Relaxed structures from a DFT study of an O vacancy near the interface of HfO2/SiO2 on Si(001)

They can include metastable forms and reference structures, such as a clean host or a free molecule. Learned potentials proposed many of the starting structures, and made any amorphous part.

A periodic cell (H4Hf33O129Si122), relaxed in r2SCAN:
288
Lattice="10.8885 0 0 0 10.8885 0 1.0762 -0.3654 37.9438" pbc="T T T"
O 2.837 2.755 0.144
O 8.305 8.179 0.095
Si 9.49 9.293 0.195
Si 4.001 3.895 0.3
Si 7.165 7.038 0.331
Si 1.564 1.772 0.424
Si 1.968 7.045 0.351
Si 4.053 9.409 0.371
Si 7.486 1.841 0.585
Si 9.163 3.608 0.59
Si 0.216 8.157 1.519
Si 2.795 0.074 1.589
Si 8.489 0.039 1.665
Si 5.647 2.818 1.659
Si 8.252 5.445 1.694
Si 2.998 5.491 1.724
Si 5.618 8.225 1.663
Si 0.077 2.806 1.855
Si 4.242 1.398 2.958
Si 9.734 6.815 2.951
Si 1.505 9.551 2.973
Si 7.02 9.594 2.989
Si 1.535 4.188 3.073
Si 6.911 4.164 3.119
Si 4.336 6.846 3.089
Si 9.761 1.318 3.171
Si 5.614 0.045 4.346
Si 8.374 8.192 4.335
Si 8.325 2.745 4.404
Si 2.905 2.759 4.364
Si 0.171 5.523 4.414
Si 2.898 8.218 4.357
Si 0.234 -0.03 4.471
Si 5.625 5.506 4.508
Si 6.959 1.392 5.746
Si 4.27 9.568 5.739
Si 1.584 1.391 5.773
Si 4.234 4.109 5.777
Si 9.71 4.114 5.756
Si 1.544 6.873 5.751
Si 7.038 6.866 5.785
Si 9.71 9.519 5.769
Si 2.935 0.039 7.142
Si 8.339 0.024 7.087
Si 11.08 2.75 7.115
Si 5.617 2.752 7.115
Si 2.885 5.495 7.109
Si 8.37 5.473 7.145
Si 5.641 8.215 7.121
Si 11.074 8.184 7.141
Si 4.297 1.401 8.507
Si 9.695 1.38 8.459
Si 1.543 4.135 8.474
Si 6.98 4.102 8.482
Si 4.272 6.829 8.473
Si 9.727 6.827 8.52
Si 1.552 9.548 8.483
Si 7.009 9.571 8.487
Si 11.038 -0.002 9.816
Si 8.329 2.725 9.84
Si 2.937 2.804 9.823
Si 5.627 5.464 9.847
Si 2.931 8.197 9.845
Si 5.675 0.044 9.858
Si 11.08 5.461 9.872
Si 8.35 8.197 9.862
Si 1.545 1.397 11.063
Si 9.668 4.099 11.188
Si 1.568 6.836 11.211
Si 6.973 6.832 11.212
Si 4.337 9.55 11.19
Si 7.01 1.375 11.28
Si 4.3 4.121 11.264
Si 9.689 9.552 11.258
Si 2.948 0.1 12.395
Si 11.047 2.67 12.429
Si 2.948 5.528 12.602
Si 8.322 5.475 12.57
Si 5.666 8.194 12.629
Si 11.092 8.188 12.574
Si 8.314 -0.025 12.692
Si 5.66 2.744 12.652
Si 1.517 4.051 13.713
Si 1.654 9.619 13.745
Si 4.263 1.323 13.926
Si 9.774 1.334 13.925
Si 9.719 6.826 13.932
Si 6.999 4.13 14.028
Si 4.242 6.926 14.049
Si 6.991 9.493 14.158
Si 2.611 2.525 15.07
Si 10.923 5.192 15.075
Si 0.545 0.192 15.17
Si 8.715 2.974 15.19
Si 3.265 8.781 15.219
Si 5.079 10.412 15.239
Si 5.837 5.771 15.319
Si 8.231 7.853 15.469
O 1.553 1.4 15.615
O 9.829 4.093 15.681
O 7.044 6.776 15.769
H 0.825 5.819 16.157
O 3.049 3.333 16.411
O 8.168 2.19 16.517
H 5.349 -0.04 16.639
O 11.189 10.254 16.572
O 5.111 5.408 16.734
O 2.476 8.654 16.685
O 8.902 8.093 16.96
Si 1.275 9.365 17.541
O 6.465 3.54 17.904
Si 7.854 2.713 18.017
Si 2.585 3.38 17.962
O 10.031 5.911 17.998
O 1.061 3.973 18.083
Si 5.308 4.644 18.135
Si 9.781 7.501 18.201
O 11.216 8.249 18.231
O 9.218 3.471 18.505
O 2.679 1.895 18.572
O 3.819 4.21 18.645
Si 10.496 4.492 18.654
O 1.964 10.258 18.7
O 7.456 1.496 18.978
O 5.944 5.563 19.311
Si 2.078 0.757 19.534
O 9.004 7.729 19.639
O 0.58 1.276 19.912
O 6.681 10.062 19.986
O 10.721 4.735 20.227
Si 7.547 0.536 20.261
O 9.144 0.24 20.435
Si 6.393 5.171 20.821
O 2.949 0.574 20.879
Si 10.398 1.017 21.067
O 7.837 4.513 21.087
Si 9.209 7.973 21.234
Hf 6.019 8.787 21.314
O 5.296 4.135 21.456
O 6.395 6.643 21.527
O 10.385 8.929 21.592
O 7.102 1.198 21.658
O 3.271 5.733 21.675
Hf 9.722 4.444 21.839
O 10.033 2.398 21.911
O 4.17 8.213 21.905
O 9.331 6.563 22.092
O 7.871 8.558 22.063
O 2.855 3.125 22.183
Si 3.901 4.341 22.213
O 1.571 7.681 22.154
O 11.04 0.257 22.351
Si 3.032 7.161 22.379
O 5.416 10.265 22.575
Hf 3.162 1.019 22.798
Hf 0.708 9.21 23.134
O 11.296 4.785 23.159
Hf 7.593 6.619 23.349
O 2.595 9.939 23.291
Hf 6.589 0.843 23.545
O 4.916 1.955 23.581
O 1.598 1.79 23.748
O 6.484 4.991 23.848
O 3.85 4.571 23.873
Hf 10.441 1.508 23.971
O 8.42 1.966 24.032
O 8.867 4.847 23.962
O 3.363 7.169 24.05
O 5.896 7.597 24.057
Hf 4.462 9.169 24.115
Hf 1.85 3.804 24.19
Hf 10.435 6.013 24.74
O 11.476 7.798 24.657
O 8.734 7.437 24.81
O 10.648 10.585 24.769
O 6.242 10.137 24.896
O 3.746 0.329 25.039
Hf 5.054 5.906 25.006
Hf 7.518 3.591 25.05
O 10.995 3.037 25.282
O 1.383 5.451 25.472
O 6.583 1.664 25.557
Hf 4.545 2.204 25.724
O 2.71 2.993 25.925
O 5.597 4 25.954
Hf 2.177 7.282 26.003
O 3.724 8.746 25.994
O 6.703 6.265 26.357
O 3.775 5.987 26.531
O 9.784 5.958 26.612
O 8.607 9.752 26.576
Hf 6.823 -0.246 26.768
Hf 8.304 7.573 26.809
O 1.3 9.089 26.85
Hf 10.532 10.399 26.84
O 1.464 0.754 26.892
Hf 3.045 10.455 26.869
O 7.987 3.738 26.951
O 9.915 1.426 27.108
Hf 0.912 2.68 27.172
O 4.676 0.904 27.359
O 6.447 8.837 27.572
Hf 6.509 4.915 27.931
O 1.936 6.827 28.043
O 10.012 7.911 28.016
O 7.229 1.136 28.218
O 10.382 3.885 28.238
Hf 8.853 2.478 28.447
O 2.21 3.727 28.374
O 4.882 3.676 28.478
Hf 3.406 5.405 28.515
O 8.044 6.167 28.567
Hf 9.981 5.846 28.735
O 2.957 9.59 28.745
O 5.217 6.402 28.89
Hf 0.937 8.483 28.925
O 10.744 10.276 28.897
Hf 5.543 1.829 29.248
Hf 5.738 8.395 29.43
O 11.722 1.798 29.454
O 7.268 3.471 29.454
O 5.369 10.523 29.718
O 3.657 1.467 29.921
O 11.14 6.909 30.118
Hf 2.272 2.898 30.233
O 9.2 1.785 30.321
O 7.425 8.339 30.302
O 2.887 5.113 30.413
Hf 3.459 10.304 30.53
Hf 10.774 0.427 30.696
O 9.44 4.684 30.722
O 1.462 9.287 30.8
O 4.416 8.511 30.972
O 9.841 9.099 31.195
O 5.737 2.657 31.274
Hf 7.813 3.304 31.471
O 0.918 3.717 31.612
Si 8.314 8.708 31.587
O 1.906 0.844 31.673
Si 10.453 4.537 31.949
Hf 11.368 7.936 32.007
O 3.363 3.409 32.131
O 2.485 7.165 32.315
O 7.672 9.989 32.327
O 7.248 4.946 32.42
Hf 2.283 5.161 32.395
O 9.969 0.488 32.55
O 8.417 7.356 32.494
Si 4.741 2.701 32.572
O 11.136 5.87 32.592
O 7.664 1.758 32.677
O 3.252 9.892 32.813
Si 8.429 0.383 33.019
O 4.232 1.208 32.969
Hf 4.113 8.066 33.043
Si 2.744 0.526 33.054
O 9.704 3.629 33.086
Si 7.307 6.347 33.242
O 5.859 7.102 33.167
O 11.194 8.755 33.804
O 5.325 3.461 33.884
O 2.65 5.24 34.327
O 1.904 0.804 34.37
O 8.164 0.151 34.614
Si 9.949 3.493 34.744
O 3.502 7.638 34.872
O 11.477 2.937 35.065
O 8.736 2.599 35.296
O 9.678 4.99 35.278
Si 8.544 6.195 35.314
O 9.364 7.591 35.254
Si 10.864 8.198 35.287
O 3.416 2.617 35.382
Si 5.032 2.911 35.401
Si 2.527 6.452 35.402
O 6.128 1.694 35.544
Si 1.906 1.999 35.472
Si 7.73 1.347 35.601
O 1.008 6.988 35.559
O 5.372 3.908 36.65
O 10.962 9.24 36.562
O 7.796 6.131 36.78
O 1.8 1.315 36.937
O 2.832 5.87 36.89
O 8.069 0.861 37.09
H 5.749 9.615 37.09
H 10.734 3.622 37.196
O 4.051 7.892 37.862

A periodic cell (H4Hf33O129Si122, charge +2), relaxed in r2SCAN:
288
Lattice="10.8885 0 0 0 10.8885 0 1.0762 -0.3654 37.9438" pbc="T T T"
O 2.812 2.741 0.171
O 8.26 8.111 0.153
Si 9.422 9.245 0.185
Si 4 3.854 0.258
Si 1.963 7.027 0.327
Si 7.116 6.972 0.316
Si 1.541 1.744 0.371
Si 4.055 9.392 0.357
Si 7.485 1.783 0.499
Si 9.149 3.576 0.534
Si 0.195 8.13 1.514
Si 2.78 0.052 1.577
Si 5.645 2.759 1.625
Si 8.453 0.006 1.674
Si 8.234 5.389 1.686
Si 2.99 5.458 1.711
Si 5.596 8.189 1.673
Si 10.938 2.771 1.827
Si 4.23 1.368 2.932
Si 9.716 6.776 2.921
Si 1.52 4.151 3.033
Si 1.484 9.526 2.951
Si 6.997 9.557 2.983
Si 6.894 4.108 3.095
Si 4.312 6.813 3.079
Si 9.742 1.29 3.152
Si 5.596 0.017 4.348
Si 8.363 8.156 4.334
Si 2.893 2.731 4.355
Si 8.311 2.713 4.409
Si 0.155 5.486 4.401
Si 2.876 8.193 4.358
Si 5.61 5.463 4.495
Si 0.218 10.832 4.465
Si 6.945 1.359 5.74
Si 9.697 4.087 5.744
Si 1.525 6.838 5.735
Si 4.252 9.541 5.728
Si 1.569 1.364 5.758
Si 4.22 4.079 5.765
Si 7.02 6.828 5.767
Si 9.697 9.489 5.755
Si 2.92 0.014 7.144
Si 8.327 -0.008 7.092
Si 5.604 2.726 7.12
Si 11.07 2.724 7.117
Si 8.357 5.445 7.147
Si 2.872 5.468 7.111
Si 5.628 8.185 7.119
Si 11.059 8.155 7.142
Si 4.283 1.375 8.502
Si 9.683 1.355 8.452
Si 1.532 4.11 8.471
Si 6.968 4.077 8.477
Si 4.261 6.804 8.466
Si 9.712 6.804 8.514
Si 1.54 9.522 8.474
Si 6.995 9.54 8.481
Si 11.027 -0.025 9.822
Si 2.925 2.78 9.834
Si 5.664 0.021 9.864
Si 8.319 2.701 9.851
Si 5.618 5.442 9.856
Si 11.07 5.441 9.879
Si 2.922 8.177 9.85
Si 8.338 8.171 9.874
Si 1.536 1.37 11.063
Si 9.659 4.081 11.187
Si 1.56 6.817 11.207
Si 6.962 6.809 11.216
Si 4.33 9.525 11.188
Si 7 1.352 11.281
Si 4.291 4.1 11.266
Si 9.679 9.532 11.256
Si 2.94 0.079 12.416
Si 11.04 2.65 12.447
Si 2.941 5.514 12.611
Si 8.314 5.451 12.594
Si 5.66 8.178 12.646
Si 11.084 8.168 12.585
Si 8.305 -0.046 12.703
Si 5.654 2.727 12.667
Si 1.508 4.043 13.712
Si 1.646 9.594 13.749
Si 4.258 1.307 13.935
Si 9.766 1.312 13.927
Si 9.715 6.808 13.935
Si 6.99 4.108 14.043
Si 4.227 6.917 14.051
Si 6.984 9.477 14.164
Si 2.606 2.526 15.09
Si 10.925 5.181 15.098
Si 0.54 0.175 15.194
Si 8.711 2.947 15.225
Si 3.258 8.774 15.248
Si 5.825 5.761 15.345
Si 5.082 10.407 15.259
Si 8.237 7.84 15.493
O 1.543 1.394 15.594
O 9.828 4.074 15.662
O 7.047 6.761 15.744
H 0.833 5.81 16.169
O 3.042 3.341 16.411
O 8.178 2.161 16.54
O 11.194 10.237 16.579
H 5.367 -0.043 16.654
O 5.084 5.432 16.743
O 2.474 8.65 16.698
O 8.907 8.088 16.962
Si 1.277 9.36 17.577
O 6.484 3.577 17.833
Si 7.851 2.726 18.04
Si 2.586 3.383 17.979
O 10.027 5.908 17.977
O 1.064 3.983 18.072
Si 5.317 4.655 18.148
Si 9.781 7.493 18.224
O 11.219 8.236 18.233
O 9.227 3.474 18.493
O 2.678 1.887 18.551
O 3.831 4.203 18.644
Si 10.501 4.5 18.669
O 1.968 10.266 18.709
O 7.402 1.542 19.009
O 5.966 5.571 19.303
Si 2.083 0.77 19.552
O 9.002 7.739 19.639
O 0.585 1.294 19.905
O 6.674 10.087 20
O 10.735 4.763 20.225
Si 7.537 0.56 20.284
O 9.142 0.29 20.405
Si 6.416 5.204 20.827
O 2.961 0.597 20.883
Si 10.395 1.05 21.064
O 7.86 4.54 21.071
Si 9.219 8.008 21.239
O 5.312 4.171 21.448
Hf 6.018 8.823 21.353
O 6.42 6.682 21.512
O 10.407 8.962 21.557
O 7.111 1.211 21.686
O 3.279 5.77 21.67
O 10.043 2.436 21.901
Hf 9.736 4.479 21.855
O 4.164 8.245 21.865
O 9.345 6.597 22.087
O 7.891 8.598 22.071
O 2.888 3.15 22.177
Si 3.917 4.38 22.206
O 1.572 7.707 22.16
O 11.029 0.286 22.346
Si 3.039 7.2 22.374
O 5.398 10.306 22.608
Hf 3.189 1.047 22.808
Hf 0.715 9.245 23.126
O 11.32 4.823 23.152
O 2.602 9.972 23.298
Hf 7.611 6.665 23.352
Hf 6.605 0.86 23.579
O 4.934 1.978 23.618
O 1.614 1.818 23.73
O 6.5 5.032 23.824
O 3.864 4.62 23.86
Hf 10.458 1.549 23.969
O 8.434 2 24.026
O 8.888 4.881 23.955
O 5.903 7.644 24.032
O 3.375 7.228 24.05
Hf 1.874 3.835 24.181
Hf 4.455 9.215 24.155
Hf 10.46 6.048 24.742
O 11.491 7.844 24.666
O 8.761 7.472 24.801
O 10.665 10.62 24.755
O 6.245 10.157 24.927
Hf 7.531 3.625 25.026
Hf 5.066 5.943 24.986
O 3.744 0.345 25.078
O 11.027 3.08 25.267
O 1.409 5.491 25.47
O 6.612 1.685 25.578
Hf 4.573 2.216 25.755
O 2.742 3.02 25.907
O 5.617 4.031 25.932
Hf 2.183 7.326 26.013
O 3.743 8.778 26.049
O 6.725 6.292 26.323
O 3.788 6.028 26.515
O 8.633 9.788 26.546
O 9.825 6.01 26.616
Hf 6.845 -0.238 26.795
Hf 8.325 7.603 26.799
Hf 10.549 10.443 26.809
O 1.489 0.786 26.876
O 8.022 3.769 26.922
O 1.307 9.132 26.883
Hf 3.053 10.481 26.925
O 9.957 1.473 27.07
Hf 0.961 2.726 27.161
O 4.724 0.892 27.38
O 6.54 8.817 27.593
Hf 6.533 4.93 27.887
O 10.004 7.952 28.043
O 1.968 6.901 28.07
O 7.297 1.148 28.226
O 10.424 3.931 28.218
O 2.273 3.791 28.333
Hf 8.902 2.522 28.408
O 4.933 3.65 28.438
Hf 3.399 5.478 28.492
O 8.052 6.18 28.54
Hf 9.989 5.875 28.75
O 5.241 6.384 28.858
O 2.836 9.687 28.876
O 10.649 10.339 28.902
Hf 0.879 8.526 28.972
Hf 5.627 1.893 29.22
O 0.961 1.869 29.357
O 7.313 3.5 29.432
Hf 5.794 8.315 29.42
O 5.438 10.46 29.686
O 3.773 1.492 29.936
O 11.145 6.94 30.119
Hf 2.399 2.954 30.196
O 9.31 1.919 30.305
O 2.969 5.101 30.402
O 7.395 8.12 30.405
Hf 3.638 10.332 30.549
Hf 10.932 0.519 30.598
O 9.522 4.711 30.723
O 1.022 9.384 30.883
O 4.474 8.456 30.973
O 5.847 2.598 31.266
Hf 7.922 3.299 31.426
O 1.983 0.862 31.617
O 1.036 3.7 31.595
Si 10.563 4.514 31.924
Si 7.822 8.46 31.922
O 3.472 3.385 32.128
Hf 11.274 7.888 32.106
O 9.314 7.965 32.127
O 7.56 10.03 32.169
O 9.958 0.189 32.335
O 2.476 7.167 32.278
O 7.271 4.961 32.356
Hf 2.429 5.153 32.428
Si 4.827 2.628 32.537
O 7.808 1.751 32.645
O 11.235 5.809 32.617
O 3.25 9.837 32.745
Si 8.448 0.298 32.887
O 4.284 1.138 32.926
O 6.769 7.686 32.927
Si 2.775 0.474 33.005
O 9.78 3.573 33.028
Hf 4.113 7.919 33.025
O 5.002 6.076 33.247
Si 6.654 6.057 33.361
O 5.437 3.332 33.876
O 11.289 8.706 33.923
O 1.918 0.803 34.307
O 2.465 5.201 34.398
O 8.218 0.056 34.505
Si 9.942 3.453 34.684
O 3.344 7.66 34.868
O 11.478 2.926 35.064
O 9.518 4.924 35.209
O 9.242 7.498 35.155
O 8.783 2.493 35.253
Si 8.368 6.117 35.252
Si 10.757 8.111 35.303
Si 1.92 1.987 35.41
O 3.459 2.556 35.368
Si 5.085 2.796 35.37
Si 2.408 6.447 35.416
Si 7.784 1.233 35.513
O 6.173 1.574 35.55
O 11.769 6.92 35.738
O 5.414 3.81 36.625
O 10.795 9.2 36.562
O 7.723 6.088 36.788
O 1.803 1.297 36.889
O 2.83 5.855 36.892
O 8.132 0.749 37.022
H 5.764 9.593 37.083
H 10.736 3.641 37.165
O 4.048 7.878 37.881

A periodic cell (H4Hf33O129Si122, charge +1, net moment 1 μB), relaxed in r2SCAN:
288
Lattice="10.8885 0 0 0 10.8885 0 1.0762 -0.3654 37.9438" pbc="T T T"
O 2.971 2.649 0.175
Si 4.129 3.793 0.314
Si 2.126 6.981 0.323
Si 9.61 9.122 0.253
Si 4.217 9.337 0.44
Si 1.743 1.622 0.498
Si 7.196 6.807 0.645
Si 7.57 1.669 0.676
Si 9.26 3.389 0.778
Si 0.362 8.03 1.549
Si 5.747 2.7 1.706
Si 3.096 5.384 1.708
Si 8.534 10.711 1.72
Si 2.942 10.844 1.678
Si 5.726 8.168 1.804
Si 0.226 2.609 1.94
Si 8.377 5.243 1.881
Si 4.356 1.3 3.03
Si 9.86 6.707 3.013
Si 1.623 9.427 3.025
Si 1.653 4.069 3.099
Si 4.423 6.702 3.132
Si 7.129 9.473 3.14
Si 9.869 1.115 3.208
Si 6.987 3.981 3.237
Si 8.437 2.562 4.439
Si 3.006 2.655 4.408
Si 3 8.086 4.395
Si 8.495 8.052 4.413
Si 5.705 10.838 4.428
Si 0.292 5.39 4.451
Si 0.341 10.704 4.529
Si 5.708 5.377 4.564
Si 1.676 1.278 5.8
Si 7.066 1.268 5.816
Si 4.319 3.991 5.832
Si 9.804 3.978 5.769
Si 1.645 6.749 5.792
Si 7.127 6.736 5.831
Si 4.355 9.448 5.78
Si 9.816 9.387 5.836
Si 0.283 2.632 7.138
Si 8.438 10.786 7.134
Si 5.712 2.64 7.151
Si 8.463 5.338 7.163
Si 2.974 5.379 7.15
Si 0.286 8.052 7.184
Si 5.732 8.1 7.151
Si 3.019 10.814 7.167
Si 4.381 1.291 8.527
Si 9.784 1.272 8.487
Si 1.623 4.022 8.5
Si 7.066 3.991 8.509
Si 4.357 6.722 8.501
Si 9.809 6.703 8.54
Si 1.637 9.439 8.508
Si 7.093 9.456 8.516
Si 3.018 2.694 9.838
Si 11.122 10.777 9.835
Si 5.756 -0.06 9.872
Si 8.409 2.616 9.856
Si 11.158 5.348 9.892
Si 5.712 5.359 9.864
Si 3.014 8.094 9.862
Si 8.433 8.083 9.876
Si 1.624 1.292 11.076
Si 9.737 3.997 11.197
Si 1.64 6.737 11.217
Si 7.045 6.736 11.22
Si 4.408 9.458 11.197
Si 7.084 1.274 11.29
Si 4.375 4.02 11.272
Si 9.765 9.449 11.268
Si 3.024 0.003 12.411
Si 11.114 2.568 12.424
Si 3.02 5.433 12.598
Si 8.394 5.384 12.568
Si 5.731 8.106 12.621
Si 11.166 8.089 12.582
Si 5.732 2.646 12.657
Si 8.384 10.764 12.693
Si 1.576 3.961 13.693
Si 1.715 9.529 13.755
Si 4.335 1.234 13.938
Si 9.834 1.246 13.921
Si 9.78 6.736 13.931
Si 7.057 4.056 14.017
Si 4.294 6.856 14.033
Si 7.043 9.406 14.146
Si 2.665 2.439 15.047
Si 10.993 5.104 15.063
Si 0.601 0.111 15.164
Si 8.776 2.907 15.158
Si 3.324 8.703 15.233
Si 5.144 10.324 15.25
Si 5.884 5.705 15.289
Si 8.271 7.773 15.438
O 1.615 1.314 15.611
O 9.903 4.001 15.68
O 7.1 6.686 15.778
H 0.908 5.726 16.139
O 3.076 3.278 16.382
O 8.187 2.141 16.479
O 11.237 10.181 16.571
H 5.43 -0.139 16.651
O 5.092 5.37 16.681
O 2.538 8.591 16.709
O 8.941 8.066 16.921
Si 1.315 9.291 17.539
Si 2.588 3.319 17.919
O 6.48 3.544 17.855
O 10.032 5.852 17.91
Si 7.847 2.686 17.956
O 1.061 3.906 18.054
Si 5.285 4.607 18.077
Si 9.809 7.442 18.144
O 11.253 8.166 18.219
O 2.678 1.832 18.525
O 9.206 3.424 18.494
O 3.813 4.152 18.615
Si 10.493 4.444 18.584
O 1.964 10.191 18.725
O 7.404 1.47 18.896
O 5.881 5.546 19.264
Si 2.056 0.722 19.5
O 9.014 7.646 19.579
O 11.44 1.259 19.845
O 6.641 10.04 19.892
Si 7.513 0.508 20.163
O 10.694 4.737 20.158
O 9.109 0.214 20.338
Si 6.297 5.176 20.773
O 2.896 0.596 20.87
Si 10.344 1.012 20.975
O 7.759 4.583 21.088
Si 9.197 7.954 21.158
Hf 5.956 8.789 21.218
O 5.249 4.125 21.458
O 6.256 6.644 21.486
O 10.353 8.941 21.502
O 7.083 1.19 21.556
Hf 9.665 4.429 21.735
O 3.252 5.731 21.742
O 9.949 2.392 21.815
O 4.105 8.237 21.912
O 7.819 8.509 21.937
O 9.349 6.575 22.077
O 2.775 3.174 22.195
O 1.51 7.662 22.165
O 10.966 0.279 22.288
Si 3.881 4.335 22.259
Si 2.982 7.171 22.389
O 5.412 10.252 22.477
Hf 3.074 1.074 22.781
O 11.225 4.779 23.045
Hf 0.655 9.268 23.048
Hf 7.512 6.607 23.225
O 2.539 9.972 23.248
Hf 6.53 0.89 23.425
O 4.886 2.003 23.416
O 1.469 1.817 23.706
Hf 10.335 1.535 23.892
O 3.845 4.518 23.942
O 8.792 4.872 23.875
O 6.395 5.052 23.907
O 8.33 2.022 23.951
O 5.844 7.617 24.037
Hf 4.415 9.203 24.03
Hf 1.76 3.822 24.134
O 3.315 7.181 24.059
Hf 10.416 6.097 24.49
O 11.382 7.92 24.603
O 8.652 7.469 24.651
O 10.475 10.597 24.69
O 6.116 10.225 24.81
O 3.638 0.491 24.956
Hf 7.456 3.64 24.988
Hf 4.977 6.006 25.051
O 10.873 3.093 25.21
O 1.345 5.56 25.3
O 6.465 1.78 25.454
Hf 4.425 2.377 25.529
O 2.561 3.072 25.911
O 3.571 8.888 25.886
Hf 2.043 7.416 25.952
O 5.54 4.147 26.065
O 9.81 6.081 26.403
O 6.546 6.523 26.475
O 8.354 9.757 26.537
O 3.731 6.259 26.648
Hf 8.331 7.599 26.631
Hf 6.631 -0.074 26.67
Hf 10.347 10.36 26.731
O 1.292 0.788 26.784
O 1.241 9.2 26.809
Hf 2.963 10.61 26.779
O 7.942 3.898 26.876
O 9.753 1.44 26.994
Hf 0.784 2.692 27.076
O 4.549 1.128 27.285
O 5.85 9.261 27.614
O 10.006 8.162 27.727
Hf 6.544 5.053 27.926
O 1.524 6.777 27.917
O 7.085 1.272 28.137
O 10.293 3.994 28.194
Hf 8.755 2.548 28.32
O 2.087 3.749 28.271
Hf 3.136 5.354 28.391
Hf 10.182 6.019 28.447
O 8.209 6.263 28.431
O 4.784 4.102 28.603
O 2.68 9.894 28.751
O 10.506 10.392 28.825
Hf 11.698 8.687 28.896
Hf 5.418 2.019 29.172
O 7.182 3.552 29.319
O 11.595 1.959 29.353
Hf 5.78 8.876 29.518
O 5.679 6.626 29.667
O 3.494 1.737 29.79
O 5.251 -0.011 29.859
O 10.901 7.189 30.028
O 9.059 1.898 30.199
O 2.473 5.252 30.235
O 7.588 9.07 30.199
Hf 2.082 3.084 30.276
Hf 3.304 -0.27 30.472
Hf 10.711 0.569 30.522
O 4.158 8.765 30.721
O 0.954 9.562 30.804
O 5.731 2.542 31.214
O 9.388 4.541 31.194
Hf 7.778 3.322 31.308
Si 5.835 6.283 31.301
O 1.778 1.074 31.616
O 6.75 5.053 31.653
Si 7.695 8.737 31.792
O 3.472 3.641 31.92
O 0.96 3.799 31.876
O 6.336 7.749 32.021
O 4.396 6.247 32.074
O 9.06 8.021 32.14
Hf 11.051 8.069 32.062
O 9.747 0.112 32.198
Si 10.499 4.596 32.33
Hf 2.402 5.429 32.335
O 2.215 7.492 32.283
Si 4.719 2.798 32.481
O 11.166 6.048 32.6
O 3.09 10.048 32.64
O 7.348 10.082 32.633
O 7.861 1.913 32.687
Hf 3.959 8.188 32.775
O 4.079 1.353 32.867
Si 8.386 0.422 33.013
Si 2.609 0.669 32.999
O 9.962 3.933 33.691
O 5.369 3.455 33.823
O 11.182 9.036 33.827
O 2.587 5.335 34.286
O 1.856 0.88 34.37
O 8.536 0.379 34.625
O 3.765 7.631 34.669
O 9.576 7.531 35.239
Si 10.254 3.638 35.261
Si 2.703 6.564 35.328
Si 11.001 8.391 35.266
O 3.614 2.484 35.411
Si 5.204 2.889 35.367
O 11.741 2.975 35.436
O 6.389 1.76 35.462
O 1.282 7.32 35.542
Si 2.098 1.927 35.604
Si 7.984 1.457 35.695
O 8.961 2.769 35.699
O 10.206 5.094 36.01
Si 9.358 6.409 36.349
O 5.487 3.843 36.664
O 10.927 9.282 36.65
O 2.984 5.932 36.797
O 2.049 1.083 36.981
O 7.914 6.027 36.99
O 8.165 0.775 37.136
H 5.958 9.557 37.19
H 10.899 3.391 37.424
O 9.708 7.294 37.835
O 4.227 7.831 37.883
